* cubic ScTc$_{2}$ (#227): r2SCAN volume 16.8 Å³ per atom
* tetragonal Ir$_{4}$Be$_{3}$Zn(001) (#123): RPBE adsorption energy of H by RPBE -0.47 eV, adsorption energy of OH by RPBE -0.20 eV, adsorption energy of H less that of OH by RPBE -0.27 eV